Relaxed structures from a DFT study of Se on As's site in Al2SbAs (P-4m2)

They can include metastable forms and reference structures, such as a clean host or a free molecule. Learned potentials proposed many of the starting structures, and made any amorphous part.

A periodic cell (Al24As11Sb12Se, charge +1), relaxed in r2SCAN+rVV10 with forces of up to 0.11 eV/Å left:
48
Lattice="-4.1789 -8.3578 -5.9181 4.1789 -8.3578 5.9181 -8.3578 4.1789 5.9181" pbc="T T T"
As -6.28 -6.264 -2.941
Al -2.092 -12.549 -1.597
Al -2.092 -8.452 -1.554
Al -6.28 -8.372 -1.616
Al -6.282 -4.158 -1.606
Al -2.093 -4.098 -1.555
Sb -4.197 -8.348 -0.01
Sb -8.369 -4.191 0.005
Sb -4.198 -4.195 -0.001
Al -0.084 -14.623 1.546
Al -4.179 -10.448 1.585
Al -0.015 -10.436 1.599
Al -8.344 -6.282 1.59
Al -4.171 -6.276 1.603
Al -0.008 -6.271 1.61
Al -8.289 -2.087 1.552
Al -4.178 -2.09 1.583
Al -0.017 -2.1 1.593
As -6.268 -10.444 2.945
As -10.444 -6.289 2.934
As -2.097 -10.437 2.955
As -6.262 -6.277 2.954
As -2.092 -6.274 2.967
Se -10.442 -2.09 2.954
As -6.26 -2.096 2.972
As -2.097 -2.101 2.952
Al -6.264 -12.527 4.298
Al -6.263 -8.365 4.304
Al -2.09 -8.36 4.323
Al 2.085 -8.349 4.322
Al -6.253 -4.195 4.311
Al -2.088 -4.183 4.317
Al -6.256 0.008 4.308
Sb -0.001 -8.355 5.921
Sb -8.343 -8.341 5.919
Sb -4.187 -8.342 5.923
Sb -8.338 -4.167 5.912
Sb -4.173 -4.176 5.916
Sb 0.001 -4.178 5.916
Sb -8.34 -0.015 5.912
Sb -4.175 -0.006 5.914
Sb -8.344 4.165 5.915
Al -4.166 -6.255 7.512
Al -0.003 -6.263 7.507
Al -4.181 -2.091 7.508
As -6.265 -6.256 8.858
As -2.084 -6.264 8.877
As -6.265 -2.092 8.874

A periodic cell (Al24As11Sb12Se, charge -1), relaxed in r2SCAN+rVV10 with forces of up to 0.11 eV/Å left:
48
Lattice="-4.1789 -8.3578 -5.9181 4.1789 -8.3578 5.9181 -8.3578 4.1789 5.9181" pbc="T T T"
Al -4.101 -6.776 -3.936
As -2.064 -10.483 -2.918
As -6.352 -6.273 -2.927
Al -2.602 -8.194 -2.032
Al -6.283 -4.165 -1.608
Al -1.996 -3.93 -1.585
Al -2.003 -12.574 -1.528
Al -6.286 -8.332 -1.549
Sb -0.288 -8.37 -0.21
Sb -4.142 -4.198 -0.053
Sb -4.17 -12.521 -0.004
Sb -8.378 -8.316 0.03
Sb 0.025 -4.172 0.039
Sb -4.21 -8.354 0.069
Sb -8.354 -4.129 0.051
Sb 0.009 -12.816 0.189
Al -0.063 -10.477 1.413
Al -0.017 -6.359 1.491
Al -8.082 -1.952 1.521
Al -4.193 -10.452 1.624
Al -4.188 -6.262 1.619
Al -8.352 -6.244 1.642
Al -4.078 -2.095 1.561
Al 0.075 -2.084 1.608
As -2.072 -10.441 2.93
As -2.062 -6.232 2.925
As 2.054 -6.235 2.926
Se -10.061 -1.729 2.925
As -6.288 -10.431 2.982
As -6.271 -6.259 3.009
As -6.121 -2.08 2.978
As -2.025 -2.052 2.963
Al 2.084 -8.318 4.244
Al -6.267 -12.522 4.329
Al -2.063 -8.33 4.255
Al -2.082 -4.151 4.304
Al -6.265 0.025 4.322
Al -6.358 -8.366 4.39
Al -6.367 -4.166 4.367
Sb -4.149 -8.272 5.837
Sb 0.014 -8.353 5.883
Sb -4.206 -4.131 5.891
Al -0.03 -6.269 7.494
Al -4.185 -6.223 7.485
Al -4.199 -2.066 7.521
As -6.328 -6.171 8.755
As -2.104 -6.255 8.865
Sb -4.21 -4.238 11.762

A periodic cell (Al48As23Sb24Se, charge +1), relaxed in r2SCAN+rVV10:
96
Lattice="0 8.3578 11.8363 8.3578 -12.5367 0 8.3578 12.5367 0" pbc="T T T"
Sb 8.365 -8.341 0.003
Sb 4.177 -4.182 0.001
Sb 0.007 -0.012 0.001
Sb 4.166 -0.012 0.004
Sb 12.534 0.002 -0.001
Sb 4.167 4.197 0.004
Sb 8.357 4.183 0.004
Sb 12.532 4.183 0.003
Al 8.269 -10.446 1.544
Al 4.266 2.091 1.547
Al 8.346 -6.253 1.597
Al 4.196 -2.101 1.597
Al 8.365 -2.087 1.589
Al 12.534 -2.088 1.59
Al 8.369 2.091 1.586
Al 12.527 2.091 1.585
Al 4.195 6.283 1.598
Al 8.365 6.271 1.594
Al 12.533 6.27 1.595
Al 8.344 10.436 1.595
As 10.447 -6.259 2.945
As 10.447 10.437 2.942
As 6.263 -6.262 2.96
As 6.277 -2.095 2.958
As 10.448 -2.091 2.958
Se 2.091 2.089 2.959
As 6.281 2.09 2.978
As 10.447 2.091 2.966
As 14.612 2.09 2.977
As 6.276 6.274 2.961
As 10.447 6.271 2.962
As 6.261 10.442 2.958
Al 6.267 -4.178 4.327
Al 10.445 -4.171 4.329
Al 6.283 -0.015 4.319
Al 10.446 -0.003 4.32
Al 14.607 -0.015 4.318
Al 6.284 4.192 4.321
Al 10.446 4.182 4.324
Al 14.608 4.193 4.32
Al 6.267 8.358 4.327
Al 10.444 8.351 4.333
Al 2.088 4.264 4.377
Al 10.447 12.445 4.378
Sb 8.354 -4.178 5.921
Sb 4.197 0.013 5.918
Sb 8.361 0.002 5.921
Sb 12.528 0.002 5.922
Sb 4.196 4.168 5.919
Sb 8.359 4.181 5.925
Sb 12.53 4.18 5.925
Sb 16.694 4.168 5.918
Sb 4.176 8.358 5.919
Sb 8.352 8.362 5.924
Sb 12.535 8.361 5.921
Sb 8.334 12.551 5.915
Al 8.362 -6.265 7.511
Al 8.358 -2.088 7.511
Al 4.179 2.089 7.53
Al 8.36 2.09 7.513
Al 12.538 2.089 7.514
Al 4.178 6.274 7.511
Al 8.359 6.271 7.516
Al 12.538 6.271 7.514
Al 4.183 10.447 7.51
Al 8.363 10.448 7.513
Al 12.535 10.445 7.513
Al 8.361 14.625 7.529
As 6.269 -2.087 8.876
As 10.448 -2.09 8.873
As 6.273 2.087 8.884
As 10.447 2.089 8.879
As 2.09 6.266 8.876
As 6.263 6.271 8.878
As 10.448 6.27 8.879
As 14.631 6.268 8.877
As 6.269 10.45 8.877
As 10.447 10.451 8.878
As 6.265 14.624 8.884
As 10.447 14.627 8.884
Al 6.261 -0.005 10.243
Al 10.447 -0.004 10.228
Al 2.09 4.181 10.243
Al 6.265 4.181 10.24
Al 10.446 4.18 10.238
Al 14.624 4.18 10.241
Al 2.089 8.36 10.227
Al 6.271 8.362 10.24
Al 10.446 8.359 10.237
Al 14.62 8.36 10.237
Al 6.273 12.532 10.244
Al 10.445 12.534 10.242
Sb 8.355 4.184 11.833
Sb 12.532 4.184 11.835
Sb 8.357 8.361 11.835
Sb 8.355 16.714 11.834

A periodic cell (Al24As11Sb12Se, charge +1), relaxed in HSE06:
48
Lattice="-4.1789 -8.3578 -5.9181 4.1789 -8.3578 5.9181 -8.3578 4.1789 5.9181" pbc="T T T"
As -6.28 -6.264 -2.941
Al -2.091 -12.549 -1.587
Al -6.28 -8.372 -1.606
Al -6.281 -4.159 -1.596
Al -2.091 -8.451 -1.544
Al -2.092 -4.098 -1.546
Sb -4.197 -8.349 -0.012
Sb -8.37 -4.192 0.005
Sb -4.197 -4.194 -0.003
Al -0.085 -14.623 1.537
Al -8.289 -2.087 1.543
Al -4.178 -10.448 1.575
Al -0.015 -10.436 1.59
Al -8.344 -6.282 1.582
Al -4.17 -6.276 1.592
Al -0.009 -6.271 1.6
Al -4.178 -2.091 1.573
Al -0.018 -2.1 1.583
As -6.267 -10.444 2.945
As -10.445 -6.289 2.936
As -2.097 -10.437 2.957
As -6.261 -6.276 2.954
As -2.092 -6.274 2.968
Se -10.443 -2.09 2.954
As -6.259 -2.096 2.972
As -2.097 -2.101 2.954
Al -6.263 -12.526 4.308
Al -6.264 -8.365 4.313
Al -2.091 -8.36 4.334
Al 2.086 -8.349 4.332
Al -6.252 -4.195 4.321
Al -2.088 -4.183 4.327
Al -6.256 0.009 4.317
Sb -0.001 -8.356 5.919
Sb -8.343 -8.341 5.918
Sb -4.189 -8.341 5.922
Sb -8.337 -4.167 5.911
Sb -4.173 -4.177 5.916
Sb 0.001 -4.178 5.914
Sb -8.339 -0.015 5.911
Sb -4.178 -0.006 5.913
Sb -8.343 4.165 5.915
Al -4.166 -6.256 7.504
Al -0.002 -6.263 7.495
Al -4.182 -2.091 7.499
As -6.266 -6.255 8.859
As -2.083 -6.263 8.877
As -6.266 -2.092 8.875

A periodic cell (Al24As11Sb12Se, net moment 1 μB), relaxed in HSE06:
48
Lattice="-4.1789 -8.3578 -5.9181 4.1789 -8.3578 5.9181 -8.3578 4.1789 5.9181" pbc="T T T"
As -6.292 -6.267 -2.937
Al -2.088 -12.551 -1.594
Al -2.09 -8.451 -1.571
Al -6.274 -8.372 -1.602
Al -6.277 -4.161 -1.596
Al -2.092 -4.093 -1.571
Sb -4.174 -12.537 -0.002
Sb -4.186 -8.35 -0.008
Sb -12.526 -4.188 0.002
Sb -8.369 -4.185 0.003
Sb -4.187 -4.191 -0.005
Al -0.092 -14.625 1.555
Al -4.179 -10.447 1.577
Al -0.018 -10.437 1.587
Al -8.342 -6.279 1.583
Al -4.168 -6.272 1.594
Al -0.007 -6.269 1.6
Al -8.28 -2.087 1.556
Al -4.169 -2.091 1.579
Al -0.008 -2.1 1.586
As -6.272 -10.444 2.943
As -10.437 -6.296 2.935
As -2.097 -10.44 2.956
As -6.26 -6.275 2.956
As -2.089 -6.272 2.969
Se -10.447 -2.091 2.956
As -6.251 -2.095 2.973
As -2.086 -2.099 2.954
Al -6.269 -12.525 4.31
Al -6.268 -8.367 4.314
Al -2.087 -8.362 4.332
Al 2.089 -8.348 4.325
Al -6.259 -4.193 4.323
Al -2.084 -4.18 4.326
Al -6.262 0.008 4.319
Sb 0.004 -8.358 5.92
Sb -8.348 -8.347 5.921
Sb -4.188 -8.348 5.92
Sb -8.351 -4.167 5.911
Sb -4.174 -4.178 5.914
Sb -8.351 -0.013 5.911
Sb -4.177 -0.005 5.913
Al -4.173 -6.259 7.505
Al -0.01 -6.267 7.5
Al -4.187 -2.091 7.5
As -2.093 -6.263 8.877
As -6.27 -6.247 8.855
As -6.266 -2.092 8.877

A periodic cell (Al24As11Sb12Se, charge -1), relaxed in HSE06:
48
Lattice="-4.1789 -8.3578 -5.9181 4.1789 -8.3578 5.9181 -8.3578 4.1789 5.9181" pbc="T T T"
Al -4.097 -6.788 -3.938
As -6.342 -6.269 -2.932
Al -2.614 -8.209 -2.027
Al -6.278 -8.328 -1.553
Al -6.284 -4.169 -1.597
Al -1.995 -3.926 -1.583
Al -2.017 -12.583 -1.523
Sb -0.285 -8.362 -0.226
Sb -4.182 -12.531 0
Sb -8.375 -8.327 0.025
Sb -4.143 -4.196 -0.048
Sb -8.356 -4.121 0.05
Sb -4.215 -8.344 0.073
Sb 0.003 -12.806 0.197
Al -0.069 -10.459 1.415
Al -0.027 -6.356 1.483
Al -8.09 -1.946 1.522
Al -4.188 -10.452 1.614
Al -4.19 -6.252 1.624
Al -8.352 -6.242 1.627
Al -4.082 -2.093 1.562
Al 0.082 -2.09 1.612
As -2.078 -10.449 2.938
As -2.064 -6.229 2.929
As 2.05 -6.239 2.913
Se -10.074 -1.729 2.929
As -6.278 -10.432 2.974
As -10.408 -6.312 3.01
As -6.278 -6.268 3.01
As -6.126 -2.079 2.979
As -2.024 -2.045 2.958
Al 2.073 -8.315 4.245
Al -6.266 -12.516 4.332
Al -2.047 -8.33 4.255
Al -2.085 -4.143 4.304
Al -6.26 0.028 4.318
Al -6.352 -8.374 4.397
Al -6.362 -4.17 4.364
Sb -4.131 -8.277 5.83
Sb 0.018 -8.351 5.898
Sb -4.2 -4.137 5.893
Sb -8.322 0.011 5.946
Al -0.03 -6.264 7.501
Al -4.184 -6.226 7.484
Al -4.194 -2.068 7.519
As -6.327 -6.167 8.753
As -2.108 -6.247 8.869
Sb -4.215 -4.26 11.758

A periodic cell (Al24As11Sb12Se, charge +1), relaxed in DD-RSH-CAM:
48
Lattice="-4.1789 -8.3578 -5.9181 4.1789 -8.3578 5.9181 -8.3578 4.1789 5.9181" pbc="T T T"
As -6.28 -6.264 -2.94
Al -2.091 -12.55 -1.589
Al -6.28 -8.372 -1.607
Al -6.281 -4.159 -1.598
Al -2.091 -8.452 -1.546
Al -2.092 -4.098 -1.547
Sb -4.197 -8.349 -0.011
Sb -8.37 -4.191 0.005
Sb -4.197 -4.194 -0.003
Al -0.085 -14.623 1.538
Al -8.289 -2.087 1.544
Al -4.178 -10.448 1.576
Al -0.015 -10.436 1.591
Al -8.344 -6.282 1.583
Al -4.17 -6.276 1.594
Al -0.009 -6.271 1.602
Al -4.178 -2.09 1.574
Al -0.018 -2.1 1.585
As -6.267 -10.444 2.945
As -10.445 -6.289 2.936
As -2.097 -10.437 2.957
As -6.261 -6.276 2.954
As -2.092 -6.274 2.968
Se -10.443 -2.09 2.954
As -6.259 -2.096 2.972
As -2.097 -2.101 2.954
Al -6.263 -12.527 4.306
Al -6.264 -8.365 4.311
Al -2.091 -8.36 4.332
Al 2.086 -8.349 4.33
Al -6.252 -4.195 4.319
Al -2.088 -4.183 4.325
Al -6.256 0.008 4.315
Sb -0.001 -8.355 5.919
Sb -8.343 -8.34 5.918
Sb -4.189 -8.341 5.922
Sb -8.337 -4.167 5.911
Sb -4.173 -4.176 5.916
Sb 0.001 -4.178 5.915
Sb -8.339 -0.015 5.911
Sb -4.177 -0.006 5.913
Sb -8.343 4.165 5.915
Al -4.166 -6.255 7.506
Al -0.002 -6.263 7.497
Al -4.182 -2.091 7.501
As -6.266 -6.256 8.859
As -2.083 -6.264 8.877
As -6.266 -2.092 8.875

A periodic cell (Al24As11Sb12Se, net moment 1 μB), relaxed in DD-RSH-CAM:
48
Lattice="-4.1789 -8.3578 -5.9181 4.1789 -8.3578 5.9181 -8.3578 4.1789 5.9181" pbc="T T T"
As -6.292 -6.267 -2.937
Al -2.088 -12.551 -1.596
Al -2.09 -8.451 -1.572
Al -6.274 -8.372 -1.604
Al -6.276 -4.161 -1.597
Al -2.092 -4.093 -1.572
Sb -4.174 -12.537 -0.002
Sb -4.185 -8.35 -0.008
Sb -12.526 -4.188 0.002
Sb -8.369 -4.185 0.003
Sb -4.187 -4.191 -0.005
Al -0.092 -14.625 1.557
Al -4.179 -10.447 1.579
Al -0.017 -10.437 1.589
Al -8.342 -6.279 1.584
Al -4.168 -6.272 1.595
Al -0.007 -6.269 1.602
Al -8.28 -2.087 1.558
Al -4.169 -2.091 1.58
Al -0.008 -2.1 1.587
As -6.272 -10.444 2.943
As -10.437 -6.296 2.935
As -2.097 -10.44 2.956
As -6.26 -6.276 2.956
As -2.089 -6.272 2.97
Se -10.447 -2.091 2.956
As -6.251 -2.095 2.973
As -2.086 -2.099 2.954
Al -6.269 -12.525 4.308
Al -6.268 -8.367 4.312
Al -2.087 -8.362 4.33
Al 2.089 -8.348 4.324
Al -6.259 -4.193 4.321
Al -2.084 -4.181 4.324
Al -6.262 0.008 4.317
Sb 0.004 -8.358 5.92
Sb -8.348 -8.347 5.921
Sb -4.188 -8.348 5.92
Sb -8.351 -4.167 5.911
Sb -4.174 -4.178 5.914
Sb -8.351 -0.013 5.911
Sb -4.177 -0.005 5.913
Al -4.174 -6.259 7.506
Al -0.01 -6.267 7.502
Al -4.187 -2.091 7.501
As -2.093 -6.264 8.877
As -6.27 -6.247 8.856
As -6.266 -2.092 8.877

A periodic cell (Al24As11Sb12Se, charge -1), relaxed in DD-RSH-CAM:
48
Lattice="-4.1789 -8.3578 -5.9181 4.1789 -8.3578 5.9181 -8.3578 4.1789 5.9181" pbc="T T T"
Al -4.095 -6.782 -3.939
As -6.34 -6.269 -2.932
Al -2.609 -8.207 -2.027
Al -6.277 -8.327 -1.553
Al -6.284 -4.168 -1.597
Al -1.996 -3.929 -1.587
Al -2.015 -12.582 -1.523
Sb -0.292 -8.363 -0.228
Sb -4.181 -12.531 -0.001
Sb -8.376 -8.326 0.025
Sb -4.142 -4.199 -0.049
Sb -4.211 -8.343 0.073
Sb -8.357 -4.12 0.051
Sb 0.002 -12.81 0.2
Al -0.069 -10.46 1.413
Al -0.026 -6.359 1.483
Al -8.092 -1.945 1.525
Al -4.187 -10.452 1.615
Al -4.19 -6.251 1.625
Al -8.351 -6.241 1.628
Al -4.081 -2.095 1.563
Al 0.083 -2.09 1.613
As -2.077 -10.448 2.937
As -2.063 -6.229 2.929
As 2.05 -6.237 2.913
Se -10.078 -1.732 2.928
As -6.278 -10.431 2.974
As -10.407 -6.31 3.012
As -6.278 -6.268 3.011
As -6.126 -2.08 2.98
As -2.022 -2.044 2.958
Al 2.073 -8.315 4.243
Al -6.265 -12.516 4.331
Al -2.048 -8.33 4.255
Al -2.085 -4.143 4.303
Al -6.261 0.028 4.317
Al -6.355 -8.374 4.397
Al -6.365 -4.17 4.365
Sb -4.133 -8.277 5.83
Sb 0.018 -8.352 5.899
Sb -4.2 -4.136 5.893
Sb -8.324 0.009 5.946
Al -0.03 -6.264 7.501
Al -4.184 -6.226 7.485
Al -4.194 -2.068 7.519
As -6.329 -6.168 8.752
As -2.107 -6.246 8.869
Sb -4.214 -4.258 11.759
